First-principles data

hydroxylated (101) surface of α-cristobalite SiO2, 4.9 OH nm⁻², all single silanols, reaction Hf-O-H* + Sn(NMe2)4 → Hf-O-Sn(NMe2)3* + HNMe2 (next cycle's ligand exchange; following O-H* + HfCl4 → O-HfCl3* + HCl and then O-HfCl3* + H2O → O-HfCl2(OH)* + HCl and then O-HfCl2(OH)* + H2O → O-HfCl(OH)2* + HCl and then O-HfCl(OH)2* + H2O → O-Hf(OH)3* + HCl; the grafted Hf is bonded to one O and one OH of the surface), surface supercell of 1.63 nm² by HSE06-D3(BJ)//r²SCAN+rVV10 (remark: not checked against measurements) → adsorption energy before reaction (negative if bound) -1.49 eV, reaction energy (from the separated reactants to the separated products) -1.02 eV, reaction energy (from the separated reactants to the separated products, at the best site found) -1.38 eV, reaction energy (from the separated reactants to the adsorbed products, before desorption) -2.16 eV, desorption energy of the gaseous product 1.14 eV
Si(111):H with one H per top Si, etch step I(g) → I (on the site's own Ge), with the surface's Ge-I parted (the first reaction of I• near the Ge-Si back bond of (*Si)GeI3), cell area 1.15 nm² by r²SCAN+rVV10 (remark: not checked against measurements; without the halogen atom's spin-orbit coupling) → adsorption energy before reaction (negative if bound) -0.54 eV, reaction energy (from the separated reactants to the product) -0.56 eV
H-terminated Si0.5Ge0.5(001)-(2×1) apart from the reaction site, pseudomorphically strained to Si (−2.0%), reaction Si2H6(g) → SiH3* + SiH3* (dissociative adsorption) at the two atoms of one dimer (bare Ge and bare Ge), surface supercell of 2.36 nm² by r²SCAN+rVV10 (remark: not checked against measurements; one random arrangement of the alloy) → adsorption energy before reaction (negative if bound) -0.44 eV, reaction energy (from the separated reactants to the product) -2.14 eV